Computed values

We ran HSE06 on Ir at an interstitial site in alpha-alumina [R-3c, #167] (charge 0, spin 1/2, about C1 symmetry, nucleus: Ir with 5 O at 2.01 to 2.48 Å and 1 Al at 2.18 Å, part of the defect and with the most spin) (remark: transition-metal guests' couplings missed their lab check; this charge is never the stable one; much of the isotropic part may be the PAW potential's error; the PAW potential made test molecules' isotropic parts too large; the orbital term is left out, and may be large; the isotropic part lacks core polarization; in a test radical the isotropic part was over 25% off the all-electron value) and found that its smallest-magnitude principal component of the Ir-193 HFC tensor is -165 MHz, its principal value of A(¹⁹³Ir) of intermediate magnitude is -185 MHz and its ¹⁹³Ir A-tensor principal component of greatest magnitude is -249 MHz.